With r2SCAN on r2SCAN+rVV10 geometries, we obtain for reacted hexafluorobutadiene (split into C5H3F5 (with CH3 from the slab, with no bond to the surface) and F (on Si)) on amorphous SiO2 with 4.1 Si-CH3 per nm² (coverage 0.69 per nm²) (remark: one small patch, and a learned potential made the glass; other products may be lower) a vacuum level (VL) shift due to the adsorbate, referenced to the adsorbate-free surface of 0.13 eV. With r2SCAN on r2SCAN+rVV10 geometries, we obtain for intact adsorbed HCOOH on Al2O3 (amorphous, 7.2 surface OH per nm²) (coverage 0.90 per nm²) (remark: one small patch, and a learned potential made the glass; the surface is metastable, as it has a lower form; at best metastable, as a reacted form is lower) a vacuum level (VL) shift due to the adsorbate, referenced to the adsorbate-free surface of -0.38 eV. With r2SCAN on r2SCAN+rVV10 geometries, we obtain for reacted XeF2 (split into Xe (on Hf) and 2 × F (on Hf)) on hydroxylated monoclinic HfO2(-111), with 2.3 terminal OH and 2.3 bridging OH per nm² (coverage 0.76 per nm²) (remark: other products may be lower) a vacuum level (VL) shift due to the adsorbate, referenced to the adsorbate-free surface of 0.20 eV. Calculations on the adsorbed product of the step Si-H* + Zr(NMe2)4 → Si-Zr(NMe2)3* + HNMe2 on H/Si(100)-(2×1) (1 ML, one H per dimer atom) (coverage 0.85 per nm²) with r2SCAN on r2SCAN+rVV10 geometries (remark: the product may have lower forms) yield a vacuum level (VL) shift due to the adsorbate, referenced to the adsorbate-free surface of -0.98 eV.